Simulation summary

When Fr2LiNaSe2 (space group P-4m2) (under uniaxial strain of +1.5% in the [100] direction) is calculated with r2SCAN+rVV10, the calculated band gap is 2.3 eV.